formula	space group	system	theory	result	measured
Al<sub>2</sub>Cd<sub>6</sub>Ta	I4/mmm, no. 139	-	DFT-r2SCAN	crystallographic density D<sub>x</sub> 8.50 g/cm^3; E<sub>hull</sub> (compound itself excluded from the hull) 149 meV atom⁻¹; atomisation energy per atom 2.36 eV atom⁻¹; Fermi-level density of states 0.39 per eV per atom	-
MgTe	Pnnm, no. 58	-	DFT-r2SCAN	crystallographic density D<sub>x</sub> 3.63 g/cm^3; atomisation energy per atom 3.02 eV atom⁻¹	MgTe (phase not stated): cohesive energy 132 kcal/mol (four-coordinate structure); MgTe (wurtzite, P63mc): density 3.85 g/cm³
Ba<sub>5</sub>Mg<sub>2</sub>O<sub>16</sub>Si<sub>4</sub>Sr	P2, no. 3	-	DFT-r2SCAN	crystallographic density D<sub>x</sub> 5.07 g/cm^3; E<sub>hull</sub> (compound itself excluded from the hull) 7 meV atom⁻¹; atomisation energy per atom 6.05 eV atom⁻¹	-
Sr4Ru2TaWO12	P-1	-	DFT-r2SCAN	crystallographic density D<sub>x</sub> 7.37 g/cm^3; atomisation energy per atom 6.11 eV atom⁻¹; Fermi-level density of states 0.259 per eV per atom	-
AgAl<sub>2</sub>NaO<sub>4</sub>	P-3m1, no. 164	-	r²SCAN+rVV10	crystallographic density D<sub>x</sub> 5.11 g/cm^3; E<sub>hull</sub> (compound itself excluded from the hull) 2 meV atom⁻¹; atomisation energy per atom 5.43 eV atom⁻¹	-
Nb4SiS4	Ibam	no spin	DFT-r2SCAN	crystallographic density D<sub>x</sub> 4.55 g/cm^3; atomisation energy per atom 5.77 eV atom⁻¹; Fermi-level density of states 0.074 per eV per atom	-
In<sub>5</sub>N<sub>6</sub>Nb<sub>4</sub>Zr<sub>5</sub>	P3m1, no. 156	-	DFT-r2SCAN	crystallographic density D<sub>x</sub> 7.79 g/cm^3; E<sub>hull</sub> (compound itself excluded from the hull) 199 meV atom⁻¹; atomisation energy per atom 5.73 eV atom⁻¹; Fermi-level density of states 0.26 per eV per atom	-
Cu<sub>12</sub>Ge<sub>6</sub>PbSe<sub>24</sub>Zn<sub>5</sub>	C2, no. 5	-	DFT-HSE06	crystallographic density D<sub>x</sub> 5.55 g/cm^3	-